Formula  System  Functional  Remark  σ_ion (total, electron impact, 8 eV) [Å²]  σ_ion (total, electron impact, 10 eV) [Å²]  σ_ion (total, electron impact, 12 eV) [Å²]  σ_ion (total, electron impact, 15 eV) [Å²]  σ_ion (total, electron impact, 20 eV) [Å²]  σ_ion (total, electron impact, 30 eV) [Å²]
gaseous Rh(iPr-amd)(C2H4)  name: (N,N'-diisopropylacetamidinato)(ethylene)rhodium  binary-encounter-Bethe (BEB) theory on Hartree-Fock orbitals with an ωB97M-V threshold  not checked against measurements  0.316  1.00  2.22  5.33  12.7  23.9
gaseous HfBr2  name: hafnium dibromide  binary-encounter-Bethe (BEB) theory on G0W0 levels//ωB97X-D3(BJ)  not checked against measurements; spin-contaminated  0.0483  0.672  1.64  4.37  7.92  11.7